Simulation summary

## BaHfO2 (R3m), (11-20) surface, 7.3 Å film
GGA-PBEsol results
mean density of states in a window of roughly ±0.2 eV centred on EF: 0.671 states/eV per atom

## Fe4CoNi2 (#166), (0001) surface plane, 11.5 Å thick
GGA-PBE results
mean density of states in a window of roughly ±0.2 eV centred on EF: 0.961 states/eV per atom
spin polarization near EF: -64.51 %
maximum local spin moment: 3.016 μB

## molybdenum diphosphide (#36), (0 1 0) surface plane, 11.1 Å thick
LDA results
mean density of states in a window of roughly ±0.2 eV centred on EF: 0.248 states/eV per atom

## Zn2Al3 (Immm)
optB88-vdW results
mean density of states in a window of roughly ±0.2 eV centred on EF: 0.345 states/eV per atom

## ullmannite nickel antimony sulfide, (0 0 1) surface plane, 8.8 Å thick
GGA-PBE results
mean density of states in a window of roughly ±0.2 eV centred on EF: 0.448 states/eV per atom

## LaCd, (110) film, thickness ≈ 11 Å, Zn substituted for the outermost Cd
GGA-PBEsol results
mean density of states in a window of roughly ±0.2 eV centred on EF: 1.035 states/eV per atom

## tantalum carbide, (110) film, thickness ≈ 10 Å, Nb substituted for the outermost Ta
PW91 results
mean density of states in a window of roughly ±0.2 eV centred on EF: 0.363 states/eV per atom

## iron, (001) film, thickness ≈ 10 Å
GGA-PBEsol results
mean density of states in a window of roughly ±0.2 eV centred on EF: 1.179 states/eV per atom
spin polarization near EF: -14.21 %
maximum local spin moment: 2.951 μB

## orthorhombic platinum silicide, (0 1 0) surface plane, 5.4 Å thick
r²SCAN results
mean density of states in a window of roughly ±0.2 eV centred on EF: 0.357 states/eV per atom

## hexagonal close-packed nickel, (0001) surface plane, 18.4 Å thick
revPBE results
mean density of states in a window of roughly ±0.2 eV centred on EF: 2.052 states/eV per atom
spin polarization near EF: -83.67 %
maximum local spin moment: 0.726 μB

## Cu2NiSn (#63), (0 0 1) surface plane, 8.7 Å thick
GGA-PBE results
remark: doubtful
mean density of states in a window of roughly ±0.2 eV centred on EF: 0.459 states/eV per atom

## LiMoC2 (#166), (11-20) surface plane, 9.2 Å thick
LDA results
mean density of states in a window of roughly ±0.2 eV centred on EF: 0.399 states/eV per atom

## Na6SiTe (P-6m2)
GGA-PBE results
mean density of states in a window of roughly ±0.2 eV centred on EF: 0.230 states/eV per atom

## LiCdO2 (#166), (11-20) surface plane, 4.8 Å thick
GGA-PBEsol results
mean density of states in a window of roughly ±0.2 eV centred on EF: 0.845 states/eV per atom

## Fe3Ni2 (#166), (0001) surface plane, 8.1 Å thick
GGA-PBE results
mean density of states in a window of roughly ±0.2 eV centred on EF: 1.273 states/eV per atom
spin polarization near EF: -71.86 %
maximum local spin moment: 3.038 μB

## FeNiB2 (#11), (0 1 0) surface plane, 10.6 Å thick
GGA-PBEsol results
remark: doubtful
mean density of states in a window of roughly ±0.2 eV centred on EF: 0.444 states/eV per atom